Simulation summary

Compound & Space group & System & Theory & Remark & Computed band gap [eV] \\
\hline
ZrSeHI & - & 2D sheet & HSE06+D3 & - & 2.59 \\
Zr$_{2}$Ti$_{2}$Mn$_{3}$Rh & P4/mmm & superlattice with a 4 + 4 repeat & DFT (r2SCAN) & doubtful & 0.00 \\
Pt$_{3}$Rh$_{3}$Mg$_{4}$In$_{2}$ & Pmma & superlattice with a 2 + 2 repeat & hybrid DFT (HSE06) & - & 0.00 \\
BaPbBr & R$\bar{3}$m & - & DFT (r2SCAN) & - & 0.00 \\